Computed values

Within MACE-MPA-0 (machine-learned potential), rock-salt BaTe [Fm-3m] (-0.75% uniaxial strain along [110]) is found to have an energy difference ΔE with respect to the unstrained lattice of 0.312 meV atom⁻¹ and a uniaxial stress (+ tensile, − compressive) of -0.299 GPa. Within GGA-PBEsol, trilithium antimonide [Fm-3m, No. 225] (+1.6% strain along [110], no Poisson relaxation) is found to have an energy difference ΔE with respect to the unstrained lattice of 1.229 meV atom⁻¹ and a uniaxial stress (+ tensile, − compressive) of 1.377 GPa. Within MS2, cubic rubidium sulphide ((001) plane strained biaxially by +0.8%) is found to have an energy difference ΔE with respect to the unstrained lattice of 0.223 meV atom⁻¹ and an average in-plane stress (σxx + σyy)/2 (tensile > 0) of 0.271 GPa. Within modified Tersoff (force field), hexagonal diamond Si [P63/mmc] (+1% uniaxial strain along [11-20]) is found to have an energy difference ΔE with respect to the unstrained lattice of 1.122 meV atom⁻¹ and a uniaxial stress (+ tensile, − compressive) of 1.802 GPa. Within PET-MAD-S 1.6 (machine-learned potential), zinc-blende GaSb [F-43m] (-2% uniaxial strain along [001]) is found to have an energy difference ΔE with respect to the unstrained lattice of 1.666 meV atom⁻¹ and a uniaxial stress (+ tensile, − compressive) of -0.957 GPa. InAlPAs [P3m1, No. 156] ((0001) plane strained biaxially by +0.75%) was studied in PET-MAD-S 1.6+D3(BJ) (machine-learned potential), where its energy difference ΔE with respect to the unstrained lattice equals 1.275 meV atom⁻¹ and its average in-plane stress (σxx + σyy)/2 (tensile > 0) equals 1.127 GPa. SrGaSiH [P3m1, No. 156] ((0001) plane strained biaxially by +1.2%) was studied in PET-OMat-S (machine-learned potential), where its energy difference ΔE with respect to the unstrained lattice equals 2.556 meV atom⁻¹ and its average in-plane stress (σxx + σyy)/2 (tensile > 0) equals 1.751 GPa. zinc-blende ZnSe ((001) plane strained biaxially by -2%) was studied in Stillinger-Weber (force field), where its energy difference ΔE with respect to the unstrained lattice equals 5.246 meV atom⁻¹ and its average in-plane stress (σxx + σyy)/2 (tensile > 0) equals -1.893 GPa. BeTe [F-43m] (-0.8% biaxial strain in the (001) plane) was studied in PBEsol+D3, where its energy difference ΔE with respect to the unstrained lattice equals 0.978 meV atom⁻¹ and its average in-plane stress (σxx + σyy)/2 (tensile > 0) equals -0.865 GPa. Within GGA-PBE, rock-salt barium monoselenide ((001) plane strained biaxially by +0.75%) is found to have an energy difference ΔE with respect to the unstrained lattice of 1.028 meV atom⁻¹ and an average in-plane stress (σxx + σyy)/2 (tensile > 0) of 0.645 GPa. Within SevenNet-0 (machine-learned potential), L11 PtCu [R-3m] (+1.5% uniaxial strain along [0001]) is found to have an energy difference ΔE with respect to the unstrained lattice of 2.264 meV atom⁻¹ and a uniaxial stress (+ tensile, − compressive) of 3.358 GPa. wurtzite boron monophosphide [P6_3mc, No. 186] (uniaxially strained by +1% along [0001]) was studied in GFN1-xTB (tight binding), where its energy difference ΔE with respect to the unstrained lattice equals 1.501 meV atom⁻¹ and its uniaxial stress (+ tensile, − compressive) equals 3.974 GPa. Si2GeSn [P-4m2, No. 115] (biaxially strained by +2% in the (001) plane, cell otherwise fixed) was studied in CHGNet 0.3.0 (machine-learned potential), where its energy difference ΔE with respect to the unstrained lattice equals 9.415 meV atom⁻¹ and its average in-plane stress (σxx + σyy)/2 (tensile > 0) equals 2.900 GPa. Within EAM (force field), fcc copper ((001) plane strained biaxially by -0.8%) is found to have an energy difference ΔE with respect to the unstrained lattice of 0.460 meV atom⁻¹ and an average in-plane stress (σxx + σyy)/2 (tensile > 0) of -0.767 GPa. Within GFN1-xTB (tight binding), zinc-blende InP [F-43m] (-2.4% uniaxial strain along [110]) is found to have an energy difference ΔE with respect to the unstrained lattice of 3.520 meV atom⁻¹ and a uniaxial stress (+ tensile, − compressive) of -1.772 GPa. MgZnO2 [P3m1] (+0.75% biaxial strain in the (0001) plane) was studied in MACE-MPA-0 (machine-learned potential), where its energy difference ΔE with respect to the unstrained lattice equals 0.866 meV atom⁻¹ and its average in-plane stress (σxx + σyy)/2 (tensile > 0) equals 1.486 GPa. fluorite cadmium(II) fluoride ((001) plane strained biaxially by +0.8%) was studied in PET-OMat-S (machine-learned potential), where its energy difference ΔE with respect to the unstrained lattice equals 0.909 meV atom⁻¹ and its average in-plane stress (σxx + σyy)/2 (tensile > 0) equals 1.312 GPa. Within PET-MAD-S 1.6+D3(BJ) (machine-learned potential), Al2NP [R3m, No. 160] ((0001) plane strained biaxially by -1.6%) is found to have an energy difference ΔE with respect to the unstrained lattice of 5.488 meV atom⁻¹ and an average in-plane stress (σxx + σyy)/2 (tensile > 0) of -3.790 GPa. Within GFN1-xTB (tight binding), SiSn [P63mc] (+2.25% biaxial strain in the (0001) plane, other dimensions held) is found to have an energy difference ΔE with respect to the unstrained lattice of 11.92 meV atom⁻¹ and an average in-plane stress (σxx + σyy)/2 (tensile > 0) of 2.948 GPa. zinc germanium dinitride [R-3m, No. 166] ((0001) plane strained biaxially by -0.5%) was studied in MACE-MPA-0 (machine-learned potential), where its energy difference ΔE with respect to the unstrained lattice equals 0.711 meV atom⁻¹ and its average in-plane stress (σxx + σyy)/2 (tensile > 0) equals -2.274 GPa. Within GFN1-xTB (tight binding), InGaN2 [P3m1, No. 156] (biaxially strained by +2.4% in the (0001) plane, cell otherwise fixed) is found to have an energy difference ΔE with respect to the unstrained lattice of 9.993 meV atom⁻¹ and an average in-plane stress (σxx + σyy)/2 (tensile > 0) of 4.237 GPa. Within PET-OMat-S (machine-learned potential), T2-MgAl2C2 ((11-20) plane strained biaxially by +1.6%) is found to have an energy difference ΔE with respect to the unstrained lattice of 5.027 meV atom⁻¹ and an average in-plane stress (σxx + σyy)/2 (tensile > 0) of 4.470 GPa. Within DFT-LDA, zinc-blende aluminium arsenide [F-43m, No. 216] (uniaxially strained by -1.5% along [110]) is found to have an energy difference ΔE with respect to the unstrained lattice of 1.776 meV atom⁻¹ and a uniaxial stress (+ tensile, − compressive) of -1.698 GPa. Within WC, RbO3Br [R3m, No. 160] ((0001) plane strained biaxially by -0.5%) is found to have an energy difference ΔE with respect to the unstrained lattice of 0.140 meV atom⁻¹ and an average in-plane stress (σxx + σyy)/2 (tensile > 0) of -0.199 GPa. 2H-SiC [P63mc] (+1.6% biaxial strain in the (11-20) plane) was studied in r²SCAN+D4, where its energy difference ΔE with respect to the unstrained lattice equals 9.092 meV atom⁻¹ and its average in-plane stress (σxx + σyy)/2 (tensile > 0) equals 8.982 GPa. 2H-tin(IV) sulfide [P-3m1, No. 164] ((0001) plane strained biaxially by -0.5%) was studied in PET-OMat-S+D3(BJ) (machine-learned potential), where its energy difference ΔE with respect to the unstrained lattice equals 0.607 meV atom⁻¹ and its average in-plane stress (σxx + σyy)/2 (tensile > 0) equals -0.859 GPa. Within GGA-PBEsol, Mg3NF3 [Pm-3m, No. 221] ((111) plane strained biaxially by -1.2%) is found to have an energy difference ΔE with respect to the unstrained lattice of 2.964 meV atom⁻¹ and an average in-plane stress (σxx + σyy)/2 (tensile > 0) of -3.310 GPa. magnesium germanium nitride [P3m1, No. 156] ((0001) plane strained biaxially by +0.8%) was studied in PET-MAD-S 1.6 (machine-learned potential), where its energy difference ΔE with respect to the unstrained lattice equals 1.574 meV atom⁻¹ and its average in-plane stress (σxx + σyy)/2 (tensile > 0) equals 2.582 GPa. beryllium [P6_3/mmc, No. 194] (uniaxially strained by -2.4% along [0001]) was studied in GGA-PBEsol (remark: doubtful), where its energy difference ΔE with respect to the unstrained lattice equals 5.666 meV atom⁻¹. In [I4/mmm] (+1.5% biaxial strain in the (110) plane, other dimensions held) was studied in PBE+D4 (remark: doubtful), where its energy difference ΔE with respect to the unstrained lattice equals 3.502 meV atom⁻¹. hexagonal vanadium diboride (sheared by +2.25% between the [0001] and [11-20] axes) was studied in MACE-MPA-0 (machine-learned potential), where its energy difference ΔE with respect to the unstrained lattice equals 3.177 meV atom⁻¹ and its shear stress component equals 5.779 GPa. Within GFN1-xTB (tight binding), GeSi3 [P-4m2, No. 115] (biaxially strained by +3.6% in the (110) plane, cell otherwise fixed) is found to have an energy difference ΔE with respect to the unstrained lattice of 28.76 meV atom⁻¹ and an average in-plane stress (σxx + σyy)/2 (tensile > 0) of 5.006 GPa.